Calculated properties

At the r²SCAN level, interstitial P in monoclinic HfO2 in P21/c (charge +3) shows an on-site force constant of P along the softest direction of 35.8 eV/Å², a P self-force constant in the principal direction of intermediate stiffness of 42.5 eV/Å² and an on-site IFC of P (stiffest axis) of 49.6 eV/Å².